First-principles data

[r²SCAN] Mo5 Nb2 [C2/m], +1.5% isotropic strain within the (001) plane: longest Mo–neighbour distance in the first coordination sphere = 2.827 Å, ε⊥ (normal to the (001) plane) = -1.114 %
[r²SCAN] V2MoO8 [C2/m], at 2 GPa: longest Mo–neighbour distance in the first coordination sphere = 1.918 Å, volume strain εV = -1.151 %
[r²SCAN] Ga1 In1 Mo2 O8 [Imm2], pressurized to 7.5 GPa: longest Mo–neighbour distance in the first coordination sphere = 2.032 Å, volume strain εV = -3.185 %